HSE run on strontium metaphosphate (space group #12) finished: calculated direct band gap = 6.850 eV
AM05 run on Cl3FPRb (space group #1) finished: calculated direct band gap = 3.639 eV
optB88-vdW run on HfAlSe (space group P4/nmm) finished: DOS near EF (about ±0.2 eV) = 0.464 states/eV per atom
RPA@r2SCAN run on BTaTe (space group #166) finished: enthalpy of formation = -0.5 eV per atom
GGA-PBEsol run on AlLa3Li3Mg2Y3 (space group #44) finished: DOS near EF (about ±0.4 eV) = 1.143 states/eV per atom, Voigt–Reuss–Hill shear modulus = 20.09 GPa, aggregate Young's modulus Y (VRH) = 51.06 GPa, ν (Hill average) = 0.271, longitudinal sound speed in the polycrystalline material = 3.989 km/s, polycrystalline shear wave velocity = 2.237 km/s
GGA-PBEsol run on Cr5Te (space group #65), at 8 GPa finished: cell volume per atom = 12 Å³ per atom
MACE-MPA-0 (machine-learned potential) run on Ni3Ti2 (space group #12) finished: Voigt–Reuss–Hill shear modulus = 54.21 GPa, aggregate Young's modulus Y (VRH) = 144.1 GPa, ν (Hill average) = 0.330, longitudinal sound speed in the polycrystalline material = 5.509 km/s, polycrystalline shear wave velocity = 2.778 km/s, Debye temperature (elastic) = 395.9 K
HSE06+D3(BJ) run on ordered Ge0.5Si0.5C (space group #187), at 1.5 GPa finished: calculated bandgap energy = 2.1 eV
rSCAN run on AlMgY2 (space group #123), on the lattice of Y2ZnAl finished: DOS near EF (about ±0.2 eV) = 0.553 states/eV per atom, average vF = 3.363 10⁵ m/s
r2SCAN+D3(BJ)-ATM run on Cd5HgSe6 (space group P31m) finished: cell volume per atom = 29 Å³ per atom
SevenNet-0 (machine-learned potential) run on AuCuIn2Te4 (space group #82) finished: enthalpy of formation = -0.3 eV per atom
GW (G0W0 from HSE06) run on AlAs2In5P4 (space group #156), +0.8% biaxial strain in the (0001) plane finished: calculated direct band gap = 1.385 eV